First-principles data

Q: What does r2SCAN meta-GGA give for a Ga atom (neighbours O at 1.84, 1.86 and 1.87 Å; H at 1.59 Å; nearest metal Zn at 2.93 Å; 1.59 Å from the defect) at an O vacancy holding one H (charge -1; as H on metal; the missing O was bonded to 2 In, 1 Ga and 1 Zn; nearest metals Ga at 1.8 Å, Zn at 1.9 Å, In at 2.3 Å, In at 3.5 Å and In at 3.6 Å) in a-InGaZnO4 cooled at a rate of 270 × 10¹² K/s (remark: not checked against measurements; a learned potential made the glass; metals trap two of the electrons, and in HSE06 such forms are almost never as stable as charge +1; includes a lasting rearrangement of the glass; without the cell's charged background, about 0.2 eV higher per unit of positive charge; with the core hole its sign may differ)?
A: The initial-state Ga 1s binding-energy shift (relative to its element's mean in the defect-free film) is 0.07 eV and the initial-state Ga 1s binding-energy shift (relative to the same atom without the defect) is 0.22 eV.